Calculated properties

| Crystal | Space group | System | Functional | Remark | Result |
|---|---|---|---|---|---|
| Sr3SbBr3 | Pm-3m | - | PET-MAD-S 1.6 (machine-learned potential) | - | shear modulus (Hill average) 20.67 GPa; Young's modulus (Hill average) 50.27 GPa; elastic constant C11 72.36 GPa; elastic constant C12 8.05 GPa; elastic constant C44 15.26 GPa; Poisson's ratio (Hill average) 0.216 |
| Sc2SnP | Cmcm | on the lattice of Sc2GaP | HISS | - | theoretical band gap 0.00 eV |
| Mn3Co4Ge2 | P-3m1 | - | DFT (r2SCAN) | without LO-TO splitting | highest zone-center phonon frequency 294 cm⁻¹ |
| Au2PtIn | I4/mmm | - | DFT (r2SCAN) | - | volume 17.6 Å³ per atom |